Task: estimate the r2SCAN+rVV10 result for a surface Ta atom (bonded to 10 Ta, and to 2 F of the adsorbate; 0.1 Å above the adsorbate-free surface's top heavy atom; one of 3 alike) beside reacted SF6 (split into FS (on Ta) and 5 × F (on Ta)) on pristine tantalum (110) substrate (surface concentration Γ = 0.81 nm⁻²) (remark: other products may be lower).
Answer: minimum Ta–Ta bond length 2.78 Å, d$_{max}$(Ta–Ta) 3.35 Å, min. Ta-F bond length (F in adsorbate) 2.20 Å and length of the longest tantalum–fluorine bond to the adsorbed species 2.27 Å